Calculations on CdHgSSe (Pmm2, #25) with DFT-LDA yield a formation energy of -0.43 eV per atom. With BLYP+D3, we obtain for Ca2BrI3 (P3m1, #156) a formation energy of -2.29 eV per atom. Calculations on Hf2SrPbO6 (Fm-3m, #225) with DFT (PBE) (remark: doubtful: it includes the strain energy of another functional's geometry) yield a formation energy of -2.97 eV per atom. Calculations on OsK2I5Br (I4mm, #107) with RPBE yield a formation energy of -0.81 eV per atom. With DFT (PBE), we obtain for Ge2Si3C5 (R3m, #160) a formation energy of 0.05 eV per atom. With revPBE, we obtain for NaSnNbBiO6 (F-43m) (remark: doubtful: it includes the strain energy of another functional's geometry) a formation energy of -1.46 eV per atom. Calculations on GaScN2 (C2/m, #12) with PET-OMAD-S (machine-learned potential) yield a formation energy of -1.11 eV per atom. With SevenNet-0 (machine-learned potential), we obtain for orthorhombic Ba2SiO4 (Pnma) a formation energy of -3.02 eV per atom. As measured, it has a formation enthalpy of -2287.8 kJ/mol (298 K). Calculations on In4ZnCdO8 (F-43m, #216) with MACE-MPA-0 (machine-learned potential) yield a formation energy of -1.63 eV per atom. Calculations on SnSi4C (P3m1, #156) with DFT (PBEsol) yield a formation energy of 0.46 eV per atom. With PET-OMAD-S (machine-learned potential), we obtain for a sheet of ReMoS4 a formation energy of -0.69 eV per atom. With WC, we obtain for LiAg4F5 (R-3m, #166) a formation energy of -1.35 eV per atom. With rVV10, we obtain for TiSiC2 (P-4m2, #115) (remark: doubtful: it includes the strain energy of another functional's geometry) a formation energy of -0.08 eV per atom. Calculations on AlCl3 (R-3c) with r2SCAN meta-GGA yield a formation energy of -1.62 eV per atom. As measured, AlCl3 (CrCl3 type) has a formation enthalpy of -704 kJ/mol (298 K). With MACE-MPA-0 (machine-learned potential), we obtain for AlTaO4 (P2/c) a formation energy of -3.09 eV per atom. With PBE+D3(BJ), we obtain for InSbSeTe2 (R3m) a formation energy of -0.25 eV per atom. Calculations on Ge8Se7Te (C2/m, #12) with r2SCAN meta-GGA yield a formation energy of -0.11 eV per atom. Calculations on SnCs2GeBr6 (P4/mmm, #123) with WC (remark: doubtful: it includes the strain energy of another functional's geometry) yield a formation energy of -1.43 eV per atom. With SevenNet-0 (machine-learned potential), we obtain for TiSnSe3Te (P21/m, #11) (remark: doubtful: it includes the strain energy of another functional's geometry) a formation energy of -0.66 eV per atom. Calculations on HfCa4O6 (R-3c, #167) with DFT (PBEsol) (remark: doubtful: it includes the strain energy of another functional's geometry) yield a formation energy of -3.25 eV per atom. Calculations on Cu2NiPt (C2/m, #12) with SevenNet-0 (machine-learned potential) yield a formation energy of -0.10 eV per atom. With DFT (PBE), we obtain for Sn2Ag3Ni3 (P-4m2, #115) a formation energy of 0.01 eV per atom. Calculations on aluminum thiophosphate (I222, #23) with r2SCAN meta-GGA (remark: doubtful: it includes the strain energy of another functional's geometry) yield a formation energy of -0.71 eV per atom. Calculations on Al2NP (R-3m, #166) with BLYP yield a formation energy of -0.43 eV per atom. With LAK, we obtain for SiGe3S8 (C2, #5) (remark: doubtful: it includes the strain energy of another functional's geometry) a formation energy of -0.47 eV per atom. Calculations on Al2GaIn2P5 (R3m, #160) with r2SCAN meta-GGA (remark: doubtful: it includes the strain energy of another functional's geometry) yield a formation energy of -0.52 eV per atom. With PET-OMat-S (machine-learned potential), we obtain for V3Si (P63/mmc) a formation energy of -0.29 eV per atom. In the lab, V3Si (cubic, Pm-3n) shows a formation enthalpy of -150.7 kJ/mol. With DFT (PBE), we obtain for ScAlO3 (C2/m) a formation energy of -3.27 eV per atom. With DFT (PBE), we obtain for NbRu (Cmmm) (remark: doubtful: it includes the strain energy of another functional's geometry) a formation energy of -0.07 eV per atom. Calculations on InBi (Pm-3m) with DFT (PBE) yield a formation energy of 0.07 eV per atom. With DFT-LDA, we obtain for AlTlNi2 (P4/mmm, #123) a formation energy of -0.05 eV per atom. With vdW-DF, we obtain for FeSi (P63/mmc) (started as NiAs type) a formation energy of -0.10 eV per atom. When FeSi (P213) is measured, the formation enthalpy is -80.3 kJ/mol (298 K).